Compound & Space group & Case & Functional & Remark & Result \\
\hline
interstitial O in amorphous In-Ga-Zn-O with an In:Ga:Zn atomic ratio of 3:2:1 & - & site of a peroxide dumbbell at defect charge 0, one O lying 1.86 Å from Ga and 2.18 Å from In, its partner 2.16 Å from Ga and 2.17 Å from In & HSE06 & a learned potential made the glass; not checked against measurements, and a related check on crystals missed; a single hole may be bound too weakly; one site in one model; includes a lasting rearrangement of the glass & charge-state transition level (0/-) under the CBM 0.17 eV; charge-state transition level (-/2-) under the CBM 0.96 eV; acceptor ionization energy (0/-) 2.21 eV; charge-state transition level (-/2-) referenced to the VBM 1.43 eV \\
pristine Ru(0001) & - & bis(acetylacetonato)dicarbonylruthenium adsorbed on a full inhibitor layer of (dimethylamino)trimethylsilane (bound by SiMe3(NMe2) → SiC5H14N* + ½ H2; 1.9 per nm²), supercell area of 1.57 nm² & optB88-vdW//r2SCAN+rVV10 & not checked against measurements; the inhibitors move aside, over an unknown barrier & non-dissociative adsorption energy (negative if bound) -1.07 eV \\
HCl + Zr(OH)3(OZr(OH)3) → ZrCl(OH)3 + Zr(OH)4 (in water) & - & undissociated solutes at 1 mol L⁻¹ in pure water, no explicit solvent molecules & r2SCAN-D4/SMD//B3LYP-D4 & checked against only a few measurements & G(products) − G(reactants) at 25 °C -36.4 kJ/mol \\
MoSi2 & I4/mmm & C11b phase, under uniaxial tensile stress along [001] & r2SCAN & past the first instability in r2SCAN & Cauchy stress at 10% tensile strain 32.0 GPa; Cauchy stress at 12.5% tensile strain 35.1 GPa; Cauchy stress at 15% tensile strain 37.2 GPa; Cauchy stress at 17.5% tensile strain 38.0 GPa; Cauchy stress at 20% tensile strain 37.8 GPa; Cauchy stress at 22.5% tensile strain 36.3 GPa \\